[HSE06 on r2SCAN geometries] amorphous In-Ga-Zn oxide (In:Ga:Zn = 2:1:2), O atom (bonded to 1 In, 1 Ga and 1 Zn; to 1 In, 1 Ga and 2 Zn without the defect; 2.84 Å from the defect) at an O vacancy (charge +2; the missing O was bonded to 1 In, 1 Ga and 1 Zn; nearest metals Zn at 2.3 Å, Ga at 2.7 Å, In at 3.0 Å, In at 3.1 Å and Ga at 3.4 Å) (remark: such values missed their lab check; a learned potential made the glass): electric quadrupole coupling constant C_Q of the O-17 nucleus = -5.02 MHz